TaMoCo intermetallic [I4mm, tetragonal]; DFT-r2SCAN (remark: doubtful); formation enthalpy 0.06 eV atom⁻¹